Computed values

the aqueous conversion of [NbO(C2H3O2)(OH)2(H2O)2] (octahedral, singlet, ligand bound by 1 carboxyl O) to [NbO(C2H3O2)(OH)2(H2O)] (octahedral, singlet, ligand bound by 2 carboxyl O), balanced by liquid water; ligand, in any protonation state: acetate
functional: ωB97M-V/SMD//B3LYP-D4 with 12 explicit outer waters and a learned potential's vibrations
remark: not checked against measurements; unsure by about 10 kJ/mol
standard Gibbs energy change at 25 °C: 15.0 kJ mol⁻¹

Al1 C1 Ta2 in P6_3/mmc, No. 194, fluorine trapped by the tantalum vacancy, F adjacent to 3 Al and 1 Ta
functional: r²SCAN
remark: not checked against measurements
interstitial F–vacancy binding energy without zero-point correction (positive = attractive): 0.91 eV
interstitial F–vacancy binding energy including zero-point energy (positive = attractive): 0.90 eV

intermediate in the aqueous cleavage of the Si-O bond of Si(CH3)(OH)2-OSi(OH)3 (a cluster model of a low-k organosilicate) by two HF, 3 further explicit waters, etchant at 1 mol/L, its parts already together, associative path; at this point: adduct
functional: B3LYP-D4/C-PCM
Si–O distance to the leaving group: 1.813 angstrom
length of the new Si-F bond: 1.757 angstrom
angle between the newly formed bond and the leaving-group bond: 173 deg

diamond (Fd-3m) with Ge on 0.781% of the C sites (1.4×10²¹ cm⁻³), periodic array of neutral dopants, at the undoped r2SCAN lattice, no spin-orbit coupling
functional: LAK on r2SCAN geometries
remark: not checked against measurements
E_v(doped) − E_v(undoped) for the lowest sublevel of the split edge: -1.070 eV
spectral weight carried by the lowest component of the split valence band maximum: 8 %
energy shift upon doping of the second-lowest component of the split valence band maximum: 0.140 eV
spectral weight of the second-lowest sublevel of the split valence band edge: 90 %

the gas-phase protolysis MoCl2I2 + HI → MoClI3 + HCl
functional: ωB97X-D3(BJ)
length of the new molybdenum–iodine bond in the first reaction product: 2.53 angstrom
Mayer bond order of the new Mo-I bond in the first product: 1.27
q_Mo (Hirshfeld, product 1): 0.41 e
distance between the newly bonded H and Cl atoms in the second product: 1.28 angstrom
BO_Mayer(H–Cl) of the new bond in product 2: 0.99

bare In0.5Ga0.5As (110) substrate, C atom (bonded to H and 2 C) of intact adsorbed acetylacetone (enol), surface coverage 0.69 nm⁻²
functional: r2SCAN ΔSCF on r2SCAN+rVV10 geometries
remark: not checked against measurements; the alloy is an ordered stand-in
initial-state part of the C 1s shift (relative to C bonded to H and 2 C in gaseous Hacac): 1.50 eV

Sn atom occupying an Zr site in amorphous Zr41Si11N48, mean value over the sites sampled
functional: RPBE on r2SCAN geometries
remark: not checked against measurements; a learned potential made the glass; some hops end in hardly any well; sites were chosen for an easy hop of the host's atom
jump barrier into an adjacent zirconium vacancy: 0.87 eV

SiO2(101) (α-cristobalite, 4.9 single silanols/nm²), band of the O-H stretch of weakly hydrogen-bonded OH bonded to Si (2 modes per cell) at the reacting site after the step O-MoCl4* + SiH4 → O-MoHCl3* + SiH3Cl (earlier: MoCl5 binds at O-H and loses Cl as HCl), 1.6 nm² surface cell
functional: rev-vdW-DF2
remark: the product may have lower forms
mean bond distance of the stretching bonds: 0.976 angstrom

Si2 Ta1 in P6_222, No. 180, substitutional Ir on the Si site (Ir(Si)), element-rich limits at μ_i = μ_i(pure element) or where a vacancy formation energy reaches zero, other compounds neglected
functional: optB86b-vdW on r2SCAN geometries
remark: not checked against measurements
Ir impurity formation energy in the Ta-rich limit, referenced to bulk Ir: 0.20 eV
Ir impurity formation energy in the Si-rich limit, referenced to bulk Ir: 0.88 eV

amorphous In-Zn-O with In:Zn = 1:3, O atom (bonded to 4 Zn; 3.48 Å from the defect) at interstitial H (charge +1; as a hydroxyl; nearest metals Zn at 2.2 Å, Zn at 2.5 Å, In at 2.7 Å, In at 2.8 Å and Zn at 2.8 Å)
functional: LAK on r2SCAN geometries
remark: such values missed their lab check; a learned potential made the glass
C_Q (e²qQ/h) of ¹⁷O: 1.27 MHz

NH2-covered Al-terminated NiAl(100), supercell area of 1.0 nm²
functional: rev-vdW-DF2
remark: at best metastable in rev-vdW-DF2; a forced packing, past saturation
work function for an areal density of 14.1 adsorbates per nm²: 2.50 eV
average Bader charge per adsorbate at a coverage of 14.1 nm⁻²: -0.85 e

β-Si3N4(0001) covered with NH2 (6.0 nm⁻²) and NH (6.0 nm⁻²), band of the Si-N stretch of NH2 bonded to Si (mixed with the motion of the slab's own bonds; rock of NH2 bonded to Si; 7 modes per cell) at the reacting site after the step N-MoF5* + NH3 → N-MoF4(NH2)* + HF (earlier: MoF6 binds at N-H and loses F as HF; one surface proton had also moved), 1.5 nm² surface cell
functional: r2SCAN+rVV10
remark: such values missed their lab check in r2SCAN+rVV10; the product may have lower forms
harmonic freq. (intensity-weighted avg.): 883 cm-1
ω_harm (D in place of H): 824 cm-1

Ga1 N1 in P6_3mc, No. 186, Ga-site Y at a full basal ⟨a⟩ screw dislocation, Burgers vector 1/3⟨11-20⟩, line along ⟨11-20⟩, core structure: shuffle set, in the middle of a six-membered ring, one defect per 12.7 Å of line
functional: r²SCAN
shortest interatomic distance to Y at the core in charge state 0: 2.24 angstrom
Löwdin Q(Y), core site, charge state 0: 1.13 e
distance r from the core center, most stable site, charge state 0: 1.2 angstrom
excess Voronoi volume of its most stable site in the clean dislocation core, for charge state 0: 2.1 %

pristine Si(100) in the p(2×2) asymmetric-dimer structure, band of the N-C stretch of CH3 bonded to N (mixed with the N-C stretch of CH2 bonded to C and N; rock of CH3 bonded to N; the higher in wavenumber of 2 such; one mode per cell) at the reacting site after the step Hf(NEtMe)4 → Hf(NEtMe)3* + NEtMe*, 1.2 nm² surface cell
functional: PBEsol
remark: not checked against measurements; the product may have lower forms
infrared intensity I_⊥ (per cell, field perpendicular to the surface plane): 0.0 km/mol

N2O adsorbed on the Ir(111) surface precovered with 2.9 × 10^14 PF3/cm², supercell area of 1.03 nm²
functional: r2SCAN+rVV10//rev-vdW-DF2
remark: the same calculation in rev-vdW-DF2 missed its lab check on clean surfaces
ΔE_ads (negative for stable adsorption): -0.82 eV
ΔΔE_ads vs. clean surface (positive = weaker binding): -0.07 eV

amorphous In-Zn-O with In:Zn = 2:1, Zn atom (bonded to 4 O; 3.92 Å from the defect) at an O vacancy (charge +2; the missing O was bonded to 4 In and 1 Zn; nearest metals In at 2.3 Å, In at 2.3 Å, Zn at 2.4 Å, In at 2.4 Å and In at 2.5 Å)
functional: LAK on r2SCAN geometries
remark: such values missed their lab check; a learned potential made the glass; the sign means little, as η is near 1
C_Q(⁶⁷Zn): -18.8 MHz

hydroxylated α-Al2O3(0001) (15.3 bridging OH/nm²), N atom (in C8H17Cu2N2; bonded to 2 C and Cu; one of 2 alike) of the adsorbed product of the step O-H* + [Cu(iPr-amd)]2 → O-Cu2(iPr-amd)* + HiPr-amd (iPr-amd = N,N'-diisopropylacetamidinato), surface coverage 0.73 nm⁻²
functional: PBEsol ΔSCF on r2SCAN+rVV10 geometries
remark: not checked against measurements; the product may have lower forms
core-level N 1s binding-energy shift (relative to N bonded to 2 C and Cu in gaseous [Cu(iPr-amd)]2): -0.58 eV

Ge(111) with one F bonded to every outermost Ge atom, etch step Cl2(g) → Cl (on its neighbour Ge) + Cl (on the site's own Ge), with the surface's Ge-Ge (the named bond) parted (the first reaction of Cl2 near the Ge-Ge back bond of (*Ge)2GeF2; once the site has reacted with 1 F2), 1.25 nm² supercell
functional: HSE06-D3(BJ)//r2SCAN+rVV10
remark: r2SCAN+rVV10 missed its lab check on barriers; an adsorbed atom starts beneath the surface; another bond may react more easily
barrier height measured from the adsorbed state: 0.98 eV
saddle-point energy relative to the separated reactants: 0.76 eV
activation energy of the reverse reaction: 2.22 eV
overall activation energy, taken as the largest climb from any state to a later one: 0.98 eV

O vacancy defect near the interface of an amorphous SiO2 film with a β-Ga2O3(010) substrate, 0.8 Å into the β-Ga2O3 from interface 1, at a site bonded to 2 Ga + 1 Si
functional: HSE06
remark: one site in one model
net spin magnetic moment in charge state +1: 1 μB
smallest Ga-Ga interatomic distance across the vacant site (charge state +1): 2.96 angstrom
Hirshfeld spin moment of the Ga atom carrying the most spin, charge state +1: 0.38 μB

amorphous InGaZnO_x (In/Ga/Zn molar ratio 1/1/2), O atom (bonded to 2 In and 2 Zn; 2.94 Å from the defect) at interstitial H (charge -1; as H on metal; nearest metals Ga at 1.7 Å, In at 1.9 Å, Zn at 2.8 Å, Zn at 2.9 Å and Zn at 3.2 Å)
functional: r²SCAN
remark: not checked against measurements; a learned potential made the glass; usually not the lowest form at this charge; without the cell's charged background, about 0.2 eV higher per unit of positive charge; with the core hole its sign may differ
initial-state chemical shift of the O 1s binding energy from its mean in the defect-free film: -0.45 eV
initial-state O 1s core-level binding energy shift relative to the same atom in the defect-free structure: -0.15 eV

cubic InP in F-43m, No. 216, C-O pair (C(P)–O(P)), lowest-energy configuration for each charge state
functional: DD-r2SCAN
V_rel (q = 0): -33.7 Å^3
minimum dE_f/dε over defect orientations for biaxial tensile strain in the (001) plane, charge state 0: 119 meV/%
maximum dE_f/dε over defect orientations for biaxial tensile strain in the (001) plane, charge state 0: 144 meV/%
minimum ∂E_form/∂ε over orientations, uniaxial tension along [110] with lateral relaxation, charge state 0: 25 meV/%
rate of change of the formation energy with uniaxial-stress tensile strain along [110], q = 0, highest value over orientations: 96 meV/%

4H-SiC, substitutional Tc on the Si site (Tc(Si)), 4H polytype, charge +1, spin 1, on the quasi-cubic site of Si, about C3v symmetry, nucleus: C with 3 Si at 1.90 Å and 1 Tc at 1.99 Å, 1.99 Å from the atom with the most spin
functional: PBEsol on HSE06 geometries
carbon-13 contact hyperfine coupling: -9.54 MHz
¹³C anisotropic hyperfine parameter b (A∥ = a + 2b): -1.01 MHz
∫(ρ↑ − ρ↓) dV over the atom's Voronoi cell: 0.061 electrons

surface reaction MoO2Br2_ads → MoO2Br_ads + Br_ads on Mo(110) with 23.2 × 10¹⁴ cm⁻² of preadsorbed B, supercell area of 1.12 nm²
functional: harmonic transition-state theory on RPBE//rev-vdW-DF2
remark: a ligand has nearly left the adsorbed molecule; the saddle has no imaginary mode on a rigid slab; may be too fast, as any rise to the separated fragments isn't counted
log10 of the forward rate constant in s⁻¹ at 200 °C: 11.4
log10 of the forward rate constant in s⁻¹ at 300 °C: 11.5
log10 of the forward rate constant in s⁻¹ at 400 °C: 11.7

TaI5* → TaI4* + I* on the Al-terminated Al3Ta(110) surface with 3.6 CH3CH(CH2)CH3/nm² preadsorbed, supercell area of 1.4 nm²
functional: harmonic transition-state theory on rev-vdW-DF2
remark: this method missed its lab check on clean surfaces' barriers; the layer rearranges into a higher form than its reference, and a lower one may exist; any barrier to entering the layer is left out; may be too fast, as any rise to the separated fragments isn't counted
log10(reaction probability per collision from the gas) at 300 °C, site blocking by the layer ignored: -1.1